With RPBE//rev-vdW-DF2, we obtain for CH₃CHCH* → CH₃CCH* + H* on Mo(321) (remark: not checked against measurements) a reaction energy (each species adsorbed separately) of -1.27 eV.

Calculations on the reaction O-H* + Hf(NMe2)4 → O-Hf(NMe2)3* + HNMe2 (Hf(NMe2)4 = tetrakis(dimethylamido)hafnium) at a full inhibitor layer of butanoic acid (bound by nPrCOOH + OH* → C4H7O2* + H2O; 3.4 per nm²) on amorphous SiO₂ with 4.1×10¹⁴ OH/cm² (supercell area of 1.45 nm²) with r2SCAN+rVV10 (remark: not checked against measurements; one patch of a glass that a learned potential made; the slab has a lower form) yield a reaction energy (from the separated reactants to the adsorbed products) of -0.73 eV and a reaction energy (from the separated reactants to the separated products) of -0.54 eV.

With RPBE//rev-vdW-DF2, we obtain for scission of surface-bound CCHCC into surface-bound CHC and C2 on Ru(101̄5) (remark: not checked against measurements) a reaction energy (each species adsorbed separately) of -0.92 eV.